{"formula": "HfAg2Au", "sg": "I4/mmm", "case": "in the TiAg2Au lattice", "xc": "PBEsol+SOC", "calculated energy gap [eV]": 0.00}
{"formula": "TlAgS", "sg": "P4/nmm", "xc": "HSE06", "calculated energy gap [eV]": 1.14}
{"formula": "BaPtIn5", "sg": "P4/mmm", "xc": "HSE06", "calculated energy gap [eV]": 0.00}
{"formula": "Pd2CuSn4", "sg": "R-3m", "case": "+1.8% [0001]/[1-100] shear strain", "xc": "HSEsol", "calculated energy gap [eV]": 0.00}
{"formula": "CsAuS3", "sg": "C2/c", "xc": "HSE06", "calculated energy gap [eV]": 3.00}
{"formula": "ordered HgS0.25Te0.75", "sg": "Pmm2", "xc": "HSE06", "calculated energy gap [eV]": 0.00}
{"formula": "La6N2Se3S", "sg": "C2", "xc": "HSEsol", "calculated energy gap [eV]": 0.00}
{"formula": "ordered Rb0.5K0.5Ba0.5Sr0.5Br3", "sg": "R3", "case": "in the RbKBaSrI6 lattice", "xc": "DD-r2SCANH", "calculated energy gap [eV]": 7.42}
{"formula": "epsilon-Cu3Sn", "sg": "Pmmn", "measured": "Cu3Sn (phase not stated): band gap = 0 eV (a metal, no gap)", "xc": "GGA-PBEsol", "calculated energy gap [eV]": 0.00}
{"formula": "NbMoCN", "sg": "R3m", "case": "in the NbZrCN lattice", "xc": "LDA", "calculated energy gap [eV]": 0.00}
{"formula": "Mg3Ca", "sg": "Pm-3m", "xc": "LDA", "calculated energy gap [eV]": 0.00}
{"formula": "Ti2CuAg3", "sg": "P-6m2", "case": "+1.5% biaxial strain in the (11-20) plane", "xc": "TM", "remark": "doubtful: the cell isn't fully relaxed", "calculated energy gap [eV]": 0.00}
{"formula": "GaBNP", "sg": "P3m1", "case": "8 GPa", "xc": "MN12-SX", "calculated energy gap [eV]": 1.43}
{"formula": "Sc2ZnAl", "sg": "P4/mmm", "case": "+3% biaxial strain parallel to (110)", "xc": "HSEsol", "calculated energy gap [eV]": 0.00}
{"formula": "Ga3AsSb2", "sg": "Cmc2_1", "xc": "HSE06", "calculated energy gap [eV]": 0.53}
{"formula": "PdAgZn", "sg": "I4mm", "xc": "HSE06", "remark": "doubtful: it relaxed to a cell whose proportions differ from the given one's by over 8%", "calculated energy gap [eV]": 0.00}